Computed values

the gas-phase ion-pair formation e⁻ + MoCp2(OH) → MoCp2⁺ + OH⁻ + e⁻
functional: B2GP-PLYP-D3(BJ)//ωB97X-D3(BJ)
remark: not checked against measurements
thermodynamic threshold energy at 0 K: 7.39 eV